With r2SCAN, we obtain for Ca3MnNb3N8 [R-3m] a logarithmic volume derivative of the magnetic moment of 0.88 and a bulk modulus of 182 GPa.
With r2SCAN, we obtain for Ir-193 Mossbauer data on Y2RhIr4Ge3 [P-4m2] a mean isomer shift δ with respect to metallic iridium of 0.14 mm/s.